With GGA-PBE, we obtain for ilmenite-type ZnSnO3 [R-3] a volume of 11.9 Å³ per atom.
Calculations on Mo1 O6 Te1 [P4cc, tetragonal] with GGA-PBEsol yield a density of 5.044 g/cm³, a mean distance to the nearest neighbour of 1.853 Å, a lattice constant a of 5.223 Å and a mean distance from Te to its 5 nearest neighbours of 1.910 Å.
In experiments on bulk SiC (3C, F-43m), the smallest direct gap is 6.0 eV (298 K). Calculations on a 3C-SiC(110) slab [F-43m, cubic] (H-capped slab of thickness 15.4 Å) with rVV10 yield a calculated smallest direct gap of 1.889 eV.
Calculations on a neutral N vacancy (site 4 of 6) in ScInN2 [P3m1] (36-atom cell) with GGA-PBE yield a calculated widest gap near the Fermi level of 0.506 eV and a calculated gap between filled and empty levels of 0.000 eV.